Computed values

Formula	Symmetry	System	Functional	Remark	Result
HfCl4 on unpassivated amorphous Al2O3	-	coverage 0.90 per nm², intact	RPBE-D3//r2SCAN+rVV10	not checked against measurements; one small patch, and a learned potential made the glass; at best metastable, as a reacted form is lower in r2SCAN+rVV10	energy of adsorption, negative when adsorption is favorable -2.42 eV
p(2×2) buckled-dimer reconstruction of clean Si(100)	-	band of the Mo-O stretch of O bonded to Mo (one mode per cell) at the reacting site after the step MoO2Cl2 → MoO2Cl* + Cl*, 1.2 nm² cell	rev-vdW-DF2	the product may have lower forms	⟨d⟩ of the stretching bonds 1.678 angstrom
fluorine-terminated m-HfO2(-111) with a F surface density of 18.3 nm⁻²	-	reaction HfCl2* + 2 F* → Hf vacancy + HfF2Cl2(g) at a top Hf atom (originally bonded to already come out onto the surface, 6.3 Å from its site, and has 6 F), in a rebuilt form of the surface, 1.31 nm² cell	HSE06-D3(BJ)//r2SCAN+rVV10	not checked against measurements; the surface has many rebuilt forms, and lower ones may exist; the surface is metastable, as it has a lower form	etch product desorption energy 2.61 eV
GaN	-	vacancy-mediated iron diffusion on the gallium sublattice, path: the lowest for long-range travel within one plane, charge -3	DFT (r2SCAN)	a rival form or path lies close; the supercell may bias an open shell's anisotropy; not checked against measurements	dE_m/dε for in-plane biaxial strain, (001) plane (ε > 0 in tension) 109 meV/%; lower limit over orientations of the slope of hopping barrier versus tensile strain, uniaxial loading along [100] -7 meV/%; highest change in migration barrier per unit tensile strain over all orientations, uniaxial stress along [100] 125 meV/%
gaseous SiF(NCO)	-	name: fluoro(isocyanato)silicon	ωB97X-D3(BJ)	-	Si–F interatomic distance 1.609 angstrom; Si–N interatomic distance 1.735 angstrom; ∠F–Si–N 99 deg
CHF3 adsorbed on bare Ti(0001)	-	coverage 0.84 per nm², intact	vdW-DF2	the same calculation in r2SCAN+rVV10 missed its lab check	energy of adsorption, negative when adsorption is favorable -0.23 eV
substitutional F at the Ni site 1.6 Å below the Ni/Si-terminated NiSi(010) surface	-	axes b < a < c, F relaxes off the site	rev-vdW-DF2	metastable, as the impurity lies over 1 eV lower away from the site	height h of F above the top atoms of the bare surface -1.96 angstrom; F off-centering distance 1.00 angstrom; closest fluorine–silicon contact distance 1.74 angstrom; closest fluorine–nickel contact distance 2.11 angstrom; Bader charge of the fluorine atom -0.91 e; largest shift in a host atom's position 0.35 angstrom
Mg2Hg	Pnma	r2SCAN structure, axes b < a < c	r2SCAN with spin–orbit coupling	-	v_F (Fermi-surface average) 9.58 ×10⁵ m/s